Calculated properties

| crystal | case | theory | remark | quadrupole coupling C_Q of ¹⁷O [MHz] | field-gradient asymmetry η |
|---|---|---|---|---|---|
| amorphous InGaZnO4 (a-InGaZnO4) | O atom (bonded to 1 In, 2 Ga and 1 Zn; 3.36 Å from the defect) at an O vacancy holding one H (charge -1; as H on metal; the missing O was bonded to 1 In, 2 Ga and 1 Zn; nearest metals Ga at 2.0 Å, Zn at 2.0 Å, Ga at 2.2 Å, In at 2.4 Å and Zn at 3.3 Å) | r2SCAN | such values missed their lab check; a learned potential made the glass; it may ionize in a larger cell; metals trap two of the electrons, and in HSE06 such forms are almost never as stable as charge +1 | -3.21 | 0.76 |